First-principles data

Task: estimate the r2SCAN+rVV10 result for a gain peak (mostly the symmetric C-H stretch of CH3 bonded to Si) in the infrared difference spectrum (after less before, reacting groups only, field normal to the surface, 20 cm-1 line width) of the step N-H* + SiMe3(NMe2) → N-SiMe3* + HNMe2 on low-cristobalite SiO2(101) (NH2 coverage: 4.9 nm⁻²) (1.6 nm² cell) (remark: not checked against measurements; one of several forms of this termination; the product may have lower forms).
Answer: per-cell gain in infrared absorption intensity, given as that of one equally tall line 7.0 km/mol

Task: estimate the r2SCAN+rVV10 result for a gain peak (mostly the symmetric Si-H stretch of SiH3 bonded to Ge) in the infrared difference spectrum (after less before, reacting groups only, field normal to the surface, 20 cm-1 line width) of the step SiH4(g) → SiH3* + H* (at the two atoms of one dimer (bare Si and bare Ge)) on Si(001)-(2×1):H surface (termination intact outside the sites involved) (2.4 nm² cell) (remark: not checked against measurements; this method's intensities are noisy on Si and Ge, and weak ones by twofold or more; the product may have lower forms).
Answer: per-cell gain in infrared absorption intensity, given as that of one equally tall line 29 km/mol